Calculated properties

La₄O₄Se₃ (Amm2), treated as non-magnetic | r²SCAN+rVV10 | E_form -3.2 eV/atom
AlTi₃N (Pm3̄m) | r2SCAN | E_form -1.0 eV/atom
Rb₃NiO₆ (P1̄) | r²SCAN+U | E_form -1.1 eV/atom
Zr₃Li₂Ge₃ (P6₃/mcm), treated as non-magnetic | r2SCAN | E_form -0.6 eV/atom
Cr₂Ag₇F₉ (P3) | r2SCAN | E_form -1.7 eV/atom
CaTlBr₃ (Cmcm) | PBE | E_form -1.6 eV/atom
Rh₄Mn₃CeO₁₂ (Im3̄) | r²SCAN+U | E_form -1.8 eV/atom
BiCsS₂ (R3̄m) | r2SCAN | E_form -0.9 eV/atom
Ga₆Fe₄Mn₂Nb (Immm) | r2SCAN | E_form -0.2 eV/atom
Fe₂Sr₈As₂Se₇ (C2/m) | r²SCAN+rVV10 | E_form -1.9 eV/atom
Sc₂BiGdO₆ (Pmn2₁) | r2SCAN | E_form -3.2 eV/atom
PbBi2Te2S2 (R-3m) | rev-vdW-DF2 | E_form -0.4 eV/atom
U2PdSb4 (P-4m2) | r²SCAN+rVV10 | E_form -0.6 eV/atom
Sr₃AsCl₃ (Pm3̄m) | HSEsol | E_form -2.2 eV/atom
Be₄Ni₄Tm (I4/mmm) | PBE | E_form -0.4 eV/atom
layered perovskite Sr2RuO4 (I4/mmm) | PBE | E_form -2.1 eV/atom